## bare (100) face of TiN vs. amorphous SiO2 with 4.1 OH per nm², initial uptake of HfCl4 after the inhibitor butanal (100 Pa; a layer with a one-molecule gap in each cell wherever it stays), precursor at 10 Pa
transition-state theory on optB88-vdW//r²SCAN+rVV10 (no better than guessing on published processes) results
remark: r2SCAN+rVV10 missed its lab check on sticking probabilities; first steps on ideal surfaces, not a film's selectivity; one patch of a glass that a learned potential made; the slab has a lower form; this approach missed its lab check on selectivity; uptake on TiN(100) is rough
log10 of the uptake rate on TiN(100) over that on SiO2 (150 °C): -0.5
log10 of the uptake rate on TiN(100) over that on SiO2 (250 °C): -1.8
log10 of the uptake rate on TiN(100) over that on SiO2 (350 °C): -2.6